Simulation summary

* ordered CdS0.5Se0.5(11-20) slab in P3m1, #156, film thickness 6.3 Å: HSE06@PBE calculated direct band gap 2.740 eV
* 3R-ZnIn2S4, substitutional Sb impurity at the S site (Sb_S) (next to 3 In), with 6.25% antimony: rev-vdW-DF2 (remark: doubtful: the moment doesn't fit the electron count, so bands are partly filled on this k-mesh) total spin moment per cell 0.559 μB, largest local magnetic moment (spin contribution) 0.076 μB
* fct CoPt(101) slab, film thickness 13.1 Å: PBE net magnetic moment μ 1.15 μB/atom
* HfSTe in P63mc, #186: PBE+D3(BJ) volume 25.1 A^3/atom
* Mo3Al in Immm, #71: EAM (force field) volume 16.1 A^3/atom
* MgZrN2 in R-3m: HSE06@PBE calculated E_gap 2.21 eV
* WPBr in R3m, sheet, 5 layers: PBE+D3(BJ) (remark: doubtful) WF 5.64 eV
* rock-salt HfC(001) slab in Fm-3m, #225, film thickness 11.6 Å: LDA (remark: doubtful: it includes the strain energy of another functional's geometry) surface energy per unit area 2.23 J/m²; vs lab value: HfC (phase not stated): mean surface energy = 2.13 J/m² (1723 K, multiphase equilibrium)
* WMoS3Se in R3m, Sb substituting for Se, under -1.5% of biaxial strain in the (0001) plane (on the ordered crystal's own axes), 1 in 4: SevenNet-l3i5 (machine-learned potential) (remark: doubtful: it includes the strain energy of another functional's geometry) substitutional energy 1.42 eV
* zinc-blende AlP: PET-OMAD-S+D3(BJ) (machine-learned potential) volume 20.0 A^3/atom
* TiNbRu2 in P4/mmm, #123, with +1% equibiaxial strain applied parallel to (001): PBE (remark: doubtful) DOS within ~0.4 eV of EF 0.835 states/eV per atom
* cementite-type Pd3P(010) slab, film thickness 11.1 Å: PBE DOS within ~0.2 eV of EF 0.346 states/eV per atom
* SrCaTe2 in P4/mmm, (110) surface, 16.2 Å film: HSE06@PBE electron affinity χ 2.37 eV
* ordered Ga0.2Al0.8P in Cm, #8, substitutional In impurity at the Al site (In_Al) (site 1 of 4), substituted fraction x = 1/12: LAK (remark: doubtful: it includes the strain energy of another functional's geometry) substitutional energy 0.73 eV
* MgSc2Ga2(100) slab in P4/mbm, #127, film thickness 10.8 Å: r2SCAN+rVV10 (remark: doubtful: it includes the strain energy of another functional's geometry) surface energy per unit area 1.71 J/m²
* rhombohedral SbI3, substitutional Si impurity at the Sb site (Si_Sb), -0.5% biaxial strain in the (0001) plane, 1/8 doping: PBE0 (remark: doubtful) calculated maximum gap around the Fermi energy 1.493 eV; vs lab value: undoped SbI3 (R-3): band gap = 2.3 eV
* Ti8Al2C3N3 in P3m1, #156: PBE DOS within ~0.4 eV of EF 0.434 states/eV per atom
* Si2N2O in Cmc21, #36, neutral O vacancy (V_O), 40-atom supercell: TPSS calculated maximum gap around the Fermi energy 4.638 eV, calculated energy of the lowest unoccupied state relative to the highest occupied state 4.638 eV
* In3NPAs in P3m1, #156, neutral As-on-P antisite defect (As_P) (site 1 of 2), relative to the pure elements, supercell of 36 atoms: PBEsol (remark: doubtful: it includes the strain energy of another functional's geometry) energy of formation 0.15 eV
* TaN in P-62m, (10-10) surface, 7.5 Å film: PBEsol WF 4.38 eV; vs lab value: TaN (phase not stated): work function = 4.3 eV (film, approximate, gate metal)
* Pt3PdBi3Sb5 in P1, #1: MACE-MPA-0 (machine-learned potential) aggregate shear-wave velocity VS 1.784 km/s, θD from the mean sound velocity 204.4 K
* Re7B3 in P63mc, #186, substitutional W impurity at the Re site (W_Re) (site 3 of 3), with 7.14% tungsten: PBEsol DOS within ~0.4 eV of EF 0.506 states/eV per atom
* TiIrO4, (100)-oriented slab, ~10 Å thick ({110} of the parent tetragonal lattice): PBEsol WF 5.90 eV
* GaAlN2 in P3m1, neutral N vacancy (next to 3 Al and 1 Ga), 32-atom cell: PBE (remark: doubtful: the moment doesn't fit the electron count, so bands are partly filled on this k-mesh) total spin moment per cell 0.540 μB, largest local magnetic moment (spin contribution) 0.045 μB